crystal, symmetry, system, method, remark, γ_surf [J/m²], observed
C4PdPtRb4, "P-3m1, No. 164", "(11-20) face, 5.3 Å film", PBEsol, -, 0.24, -
α-quartz O2Si, -, "(0001) face, 5.5 Å film", PBE, doubtful: it includes the strain energy of another functional's geometry, 2.29, "O2Si (quartz, P3121): mean surface energy 0.78 J/m² (powder)"
B2FeNi, "Pmc21, No. 26", "(010) face, 11.7 Å film", PET-OMat-S (machine-learned potential), -, 2.32, -
ordered Ta0.5Nb0.5N, "P-6m2, No. 187", "(11-20) face, 7.3 Å film", PET-OMat-S (machine-learned potential), -, 2.68, -
PdTe2, "Pa-3, No. 205", "(001) face, 16.9 Å film", MACE-MPA-0 (machine-learned potential), -, 0.20, -
LiCaN, Pnma, "(010) surface, 3.6 Å film", PBEsol, -, 0.87, -
HgMg2, "Pnma, No. 62", "(100) face, 9.2 Å film", LDA, -, 1.05, -
MoP2, "C2/m, No. 12", "(100) face, 14.7 Å film", r2SCAN, doubtful: it includes the strain energy of another functional's geometry, 1.55, -
TaW6, "C2/m, No. 12", "(001) face, 7.0 Å film", SevenNet-0 (machine-learned potential), -, 4.20, -
α-cristobalite GeO2, -, "(001) face, 11.0 Å film", PBE, -, 1.36, -
Ag2In3, "P-3m1, No. 164", "(10-10) face, 4.1 Å film", PW91, doubtful: it includes the strain energy of another functional's geometry, 0.71, -
zinc-blende AsGa, -, "(110) face, 4.1 Å film", PET-OMat-S+D3(BJ) (machine-learned potential), -, 0.68, "surface energy 0.73 J/m² (single crystal, (110) face, indentation bend fracture)"